| compound | space group | system | theory | remark | result |
|---|---|---|---|---|---|
| SrTiO3/LaScO3 superlattice (perovskite structure, (110) orientation) | - | 1/1 stacking of cation planes, fully relaxed cell, P21 symmetry, pseudocubic setting a ≤ b | LDA | not checked against measurements; the cell is polar, so this may be a frozen ferroelectric's response; omits the quantum motion that keeps real SrTiO3 non-polar | ionic polarization from formal charges 8.0 μC/cm² |
| SiClCH3/Mo3Si(110) (Si-terminated) | - | - | r2SCAN+rVV10//rev-vdW-DF2 | the same calculation in rev-vdW-DF2 missed its lab check | formation energy (against CH4(g), SiH4(g), HCl(g) and H2(g)) -1.58 eV |
| Si2H6 adsorbate on Rh(111) precovered with acetylacetonate (acac) at an areal density of 1.9 nm⁻² | - | 1.57 nm² cell, acac: acetylacetonate | RPBE//rev-vdW-DF2 | the same calculation in rev-vdW-DF2 missed its lab check on clean surfaces; an adsorbed state may be short-lived; only a state on top of the layer, and a chemisorbed one may have been missed; it may split as it lands | adsorption energy (negative if bound) 0.26 eV |
| rutile TiO2 | P42/mnm | Mg on Ti's site, charge -1, spin 1/2, about Cs symmetry, nucleus: Ti with 6 O at 1.91 to 2.02 Å, 4.54 Å from the atom with the most spin, mean of 2 alike | HSE06 | this charge is never the stable one | principal ⁴⁷Ti hyperfine value (smallest in size) -0.13 MHz; principal ⁴⁷Ti hyperfine value (middle in size) -0.14 MHz; principal ⁴⁷Ti hyperfine value (largest in size) -0.64 MHz; core-polarization part of the isotropic ⁴⁷Ti hyperfine coupling 0.00 MHz |
| Bi adatom on a free-standing 1H-WSe2 monolayer with a V_Se2 column vacancy (top and bottom Se of the same column missing) | - | - | HSE06+rVV10 on r2SCAN+rVV10 geometries | not checked against measurements | barrier to pass through the sheet from where it lands 2.86 eV |
| bare (100) face of W | - | one impact of a neutral 15 eV He atom, incidence along the surface normal, impact parameter 1.08 Å with respect to first-layer W and 1.44 Å with respect to W at 1.5 Å depth, surface temperature 0 K, depth counted downward from the top host atom | r2SCAN molecular dynamics | one trajectory, not a mean | depth of the projectile (at 0.5 fs) -3.32 Å; depth of the projectile (at 2.9 fs) -2.67 Å; depth of the projectile (at 5.3 fs) -2.02 Å; depth of the projectile (at 7.8 fs) -1.37 Å; depth of the projectile (at 10.5 fs) -0.74 Å; depth of the projectile (at 13.6 fs) -0.22 Å |
| gaseous ZnCl(NC4H8)⁺ | - | doublet, cation of: chloro(pyrrolidino)zinc | ωB97X-D3(BJ) | - | Hirshfeld charge on the Zn atom 0.68 e; Hirshfeld charge on the Cl atom -0.19 e; Hirshfeld charge on the pyrrolidino ligand 0.51 e; Hirshfeld spin population on the Zn atom 0.03; Hirshfeld spin population on the Cl atom 0.00; Hirshfeld spin population on the pyrrolidino ligand 0.97 |
| O vacancy in Mo(110)/m-HfO2(010)/Mo(110) with Δn_O = +5.6 nm⁻² | - | in m-HfO2, 4.7 Å from the outermost atomic plane of the electrode at interface 2, coordinated by 3 Hf, 9.4×10¹³ cm⁻² | HSE06 | one site in one model; not checked against measurements | formation energy at the electrode's Fermi level (against O2 molecules) 6.41 eV; scavenging energy to move this site's O into the electrode (negative if favourable) (between the electrode's inner atoms) 5.90 eV; energy to move this site's O to the nearer interface (negative if favourable) 2.64 eV |
| amorphous Si3N4 with 4.3 NH2 and 4.3 NH per nm² | - | reaction [C4H7O2]* + Hf(NMe2)4 → NMe2* + [C4H7O2]Hf(NMe2)3 (Hf(NMe2)4 = tetrakis(dimethylamido)hafnium) at a full inhibitor layer of butanoic acid (bound by nPrCOOH + NH2* → C4H7O2* + NH3; 4.3 per nm²), 1.16 nm² cell | HSE06-D3(BJ)//r2SCAN+rVV10 | not checked against measurements; from a constrained structure, not a true saddle; its edge-sharing tetrahedra may be unusually reactive; one patch of a glass that a learned potential made; the slab has a lower form | transition-state energy (relative to the separated reactants) 4.32 eV; activation barrier (from the adsorbed state) 5.09 eV |
| HBr on the clean Ta-terminated (0001) surface of θ-TaN | - | molecular adsorption, coverage 1.12 nm⁻² | RPBE | the same calculation in r2SCAN+rVV10 missed its lab check; the surface is metastable, as it has a lower form; at best metastable, as a reacted form is lower in r2SCAN+rVV10 | adsorption energy (negative if bound) -0.03 eV |
| Σ31 (7-32)[11-2] symmetric tilt grain boundary in fcc Al | - | - | RPBE | the same calculation in r2SCAN missed its lab check | grain boundary energy 0.424 J/m² |
| individual Fe adatom on monolayer graphene | - | - | transition-state theory on rev-vdW-DF2 with r2SCAN+rVV10's prefactor | the same calculation in r2SCAN+rVV10 missed its lab check on barriers; assumes that the spin changes freely along the path; functionals disagree on its spin | rate per path of hopping in the easiest direction (25 °C) 240000 s⁻¹; rate per path of hopping in the easiest direction (100 °C) 5.9e+06 s⁻¹; rate per path of hopping in the easiest direction (250 °C) 2.3e+08 s⁻¹; rate per path of hopping in the easiest direction (400 °C) 1.8e+09 s⁻¹ |